Calculated properties

O interstitial in an amorphous In-Ga mixed oxide (In:Ga = 2:1 by moles of metal) (site where it relaxes to a peroxide ion in the 0 charge state, with one O coordinated to In at 2.15 and 2.15 Å and the other to Ga at 1.93 Å and In at 2.30 Å) was studied in DFT-r2SCAN (remark: a learned potential made the glass; not checked against measurements, and a related check on crystals missed; one site in one model), where its transition level above valence band (0/-2) equals 1.16 eV. Al(CH3)3Cl adsorbed on Al-terminated RuAl(100) was studied in optB88-vdW//rev-vdW-DF2 (remark: the same calculation in rev-vdW-DF2 missed its lab check; an adsorbate has partly split), where its formation energy (against Al(s), CH4(g), HCl(g) and H2(g)) equals -1.58 eV. rutile-structured TiO$_2$ with Ti-site Ce substitution (2 in 8 f.u.) (single stress-free SQS cell, P1) was studied in DFT (LDA) (remark: not checked against measurements; the rutile cell is partly reconstructed), where its computed band gap equals 1.67 eV. an isolated pair of neutral Ar and Cu atoms (lowest electronic state found, relative to the separate atoms) was studied in scalar-relativistic MP2 (remark: not checked against measurements), where its interaction energy (0.5 Å apart) equals 1007.3 eV, its interaction energy (0.6 Å apart) equals 544.9 eV, its interaction energy (0.7 Å apart) equals 300.7 eV, its interaction energy (0.8 Å apart) equals 176.0 eV, its interaction energy (0.9 Å apart) equals 108.9 eV and its interaction energy (1 Å apart) equals 69.85 eV. interstitial H near the interface of amorphous Al2O3 on β-Ga2O3(-201) (within amorphous Al$_2$O$_3$, 1.1 Å off interface 2, attached to 1 O in charge state q = +1, to 1 Ga in charge state q = -1) was studied in DFT-HSE06 (remark: one site in one model; this method missed its lab check; includes rebonding), where its mass-weighted displacement ΔQ between the charge states (+1/-1) equals 6.0 amu^½ Å. Within LAK + Boltzmann transport with a constant relaxation time, Ge1 Ni2 Sr1 (P6$_3$/mmc) (DFT-r2SCAN optimised crystal structure) (remark: the same calculation in r2SCAN missed its lab check on Hall coefficients for a constant mean free path; so anisotropic that a polycrystal's value can lie far from the mean) is found to have an ordinary weak-field Hall coefficient at 295 K (negative if electron-like) (field along a) of -0.670 ×10⁻¹⁰ m³/C, an ordinary weak-field Hall coefficient at 295 K (negative if electron-like) (field along c) of 1.04 ×10⁻¹⁰ m³/C and an ordinary weak-field Hall coefficient at 295 K (negative if electron-like) (averaged over directions) of -0.101 ×10⁻¹⁰ m³/C. Within transition-state theory on HSE06-D3(BJ)//r2SCAN+rVV10, 1-hexyne adsorbed on amorphous Si3N4 with 4.3 NH2 and 4.3 NH per nm² (1.16 nm² cell) (remark: not checked against measurements; one patch of a glass that a learned potential made; the slab has a lower form) is found to have a Arrhenius activation energy of molecular desorption (250 °C) of 0.77 eV, a log10 of the rate constant of molecular desorption in s⁻¹ (150 °C) of 8.0, a log10 of the rate constant of molecular desorption in s⁻¹ (250 °C) of 9.8, a log10 of the rate constant of molecular desorption in s⁻¹ (350 °C) of 11.0 and a log10 of the rate constant of molecular desorption in s⁻¹ (450 °C) of 11.8. A fluorine–lithium defect pair (F$_\text{O}$–Li$_\text{Zn}$) in Ga1 In1 O4 Zn1 (P2/m) (Ga and Zn ordered in rows, charge +2, spin 1, on the O site with 3 In and 1 Zn at a mean 2.12 Å, about C1 symmetry, nucleus: Ga with 5 O at 1.85 to 2.09 Å, 1.97 Å from the atom with the most spin, mean of 2 alike) was studied in DFT-HSE06 (remark: the isotropic part lacks core polarization), where its isotropic ⁶⁹Ga hyperfine coupling a equals -33.5 MHz and its axial ⁶⁹Ga hyperfine coupling b (A∥ = a + 2b) equals 0.54 MHz. Within r2SCAN+rVV10, the band of the O-H stretch of OH bonded to Ru and Si (one mode per cell) at the reacting site after the step O-H* + RuCp2 → O-Ru(C5H5)* + CpH on hydroxylated α-cristobalite SiO$_2$(101) (single silanols, 4.9 OH/nm²) (lateral cell size 1.6 nm²) (remark: the product may have lower forms) is found to have a mean length of the stretching bonds of 0.963 Å and a Cartesian force constant between the bond's two atoms (along the bond) of 48.7 eV/Å². N2O adsorbed on TiN(111), with a full layer of NH in the places of the next N (coverage 1.08 per nm², intact) was studied in r2SCAN+rVV10 (remark: an idealized termination), where its shortest nonbonded distance from adsorbate N to surface H equals 2.46 Å, its largest change in N-O bond length on adsorption equals 0.001 Å and its largest change in N-N bond length on adsorption equals 0.000 Å. the gas-phase electron-impact dissociative ionization C$_2$F$_3$Br + e⁻ → F⁺ + CFBrCF + 2e⁻ (parent molecule: bromotrifluoroethylene) was studied in CCSD(T)//ωB97X-D3(BJ), where its thermochemical threshold energy at 0 K equals 22.70 eV. An iron interstitial defect in 4H-SiC (4H polytype, -2 charge state, defect concentration 1×10²⁰ cm⁻³, free-carrier scattering neglected) was studied in r2SCAN + T-matrix and Boltzmann transport (remark: this method missed its lab check on dopants that give free carriers; the defect's scattering is probably a little low), where its lattice thermal conductivity at 300 K (perpendicular to c) equals 203 W/(m K) and its lattice thermal conductivity at 300 K (along c) equals 178 W/(m K). Within HSE06 on r2SCAN geometries, a Zn atom (bonded to 4 O; 1.97 Å from the defect) at an O vacancy (charge +2; the missing O was bonded to 1 In, 1 Ga and 2 Zn; nearest metals Zn at 2.0 Å, Zn at 2.3 Å, In at 2.6 Å, Ga at 2.6 Å and In at 3.3 Å) in amorphous In-Ga-Zn oxide (In:Ga:Zn = 3:1:2) (remark: such values missed their lab check; a learned potential made the glass) is found to have a quadrupole coupling C_Q of ⁶⁷Zn of 15.2 MHz. A Zn atom (neighbours O at 2.01, 2.01 and 2.15 Å; H at 1.68 Å; nearest metal Ga at 3.06 Å; 1.68 Å from the defect) at interstitial H (charge -1; as H on metal; nearest metals Zn at 1.7 Å, Ga at 1.7 Å, Zn at 3.1 Å, Ga at 3.2 Å and Zn at 3.2 Å) in amorphous Ga-Zn mixed oxide with a molar Ga-to-Zn ratio of 5:1 was studied in r2SCAN ΔSCF (remark: not checked against measurements; a learned potential made the glass; usually not the lowest form at this charge; includes a lasting rearrangement of the glass; without the cell's charged background, about 0.2 eV higher per unit of positive charge), where its core-level Zn 2p binding-energy shift (relative to its element's mean in the defect-free film) equals 0.58 eV. the aqueous cleavage of the Si-N bond of Si(NH2)2(OH)-NHSiH3 (a cluster model of silicon nitride) by H3PO4 with H3O⁺ (3 further explicit waters, etchant at 1 mol/L, its parts already together, associative path) was studied in ωB97M-V/SMD//B3LYP-D4 (remark: this method missed its lab check), where its electronic energy of the third intermediate relative to the separated reactants (adduct) equals -157.1 kJ/mol and its electronic energy of the product complex relative to the separated reactants equals -231.2 kJ/mol. Within transition-state theory on r2SCAN+rVV10, the reaction Ru(EtCp)(NC4H4) → Ru(EtCp)* + NC4H4* (Ru(EtCp)(NC4H4) = (ethylcyclopentadienyl)(pyrrolyl)ruthenium) on bare Mo(110) (1.12 nm² cell, gas at 10 Pa) (remark: this method missed its lab check on sticking probabilities; a higher saddle may lie on the way; the adsorbed molecule has a nearly broken bond; the product can fall back, so it assumes a further step that takes 1 s) is found to have a log10 of the net rate per site in s⁻¹, ignoring competing reactions (150 °C) of 1.2, a log10 of the net rate per site in s⁻¹, ignoring competing reactions (250 °C) of 1.0, a log10 of the net rate per site in s⁻¹, ignoring competing reactions (350 °C) of 0.8 and a log10 of the net rate per site in s⁻¹, ignoring competing reactions (450 °C) of 0.7.